formula & symmetry & theory & unscreened plasma frequency ωp from the r²SCAN functional [eV] & r2SCAN resistivity of a square wire of width 8 nm at room temperature [μΩ-cm] & electrical resistivity due to phonon scattering at 77 K, calculated with Ziman's formula and the r2SCAN functional [μΩ-cm] & r2SCAN phonon-limited TCR at room temperature [% per K] & Drude momentum relaxation time at room temperature calculated with r²SCAN [fs] & maximum-to-minimum directional resistivity ratio \\
\hline
orthorhombic CaZn2 & Imma & DFT (r2SCAN) & 4.68 & 35.7 & 3.88 & 0.35 & 10.6 & 1.42 \\